Simulation summary

## Pa3TaSb5 in P63/mcm
r²SCAN+rVV10 results
calculated E_gap: 0.0 eV

## Bi2AuO4I in C2/m
optB86b-vdW results
calculated E_gap: 1.2 eV

## Na3SbTe4 in I-43m
HSE results
calculated E_gap: 0.4 eV

## Cs3V2O5F4 in P1, start: HSE06
GW (G0W0 from HSE06) results
calculated E_gap: 6.0 eV